First-principles data

[r2SCAN+rVV10 on rev-vdW-DF2 geometries] bare Cu(111), ordered monolayer of the thiol C18H38S (R-SH → RS* + ½ H2, R = octadecyl), 5.21 molecules per nm², 2 per cell (remark: not checked against measurements; without the metal adatoms that real thiolates bind): SAM formation energy per molecule vs the unfunctionalized surface and gas-phase precursor (negative if exothermic) = -2.86 eV